First-principles data

At the DFT-r2SCAN level, Cl substituting for Ni at the Σ5 (210)[001] symmetric tilt grain boundary in fluorite NiSi2 (one solute per 1.30 nm² of boundary area) (remark: not checked against measurements; the solute relaxes over 1 Å off that site) shows a segregation energy from a substitutional site in bulk NiSi2 (negative if bound) (most stable site) of -3.58 eV.
According to DFT-r2SCAN, B substituting for Si at the coincidence interface of Si-terminated NiSi2(111) with Ti-terminated TiN(111) (0.88 nm² of interface per solute atom, surface cell ratio 7:12, relative rotation 10.9°, residual TiN strain -2.8% / -2.8%) (remark: not checked against measurements; an idealized interface, with no sites tried inside the TiN) has a segregation energy from a substitutional site in bulk NiSi2 (negative if bound) (most stable site) of -0.86 eV.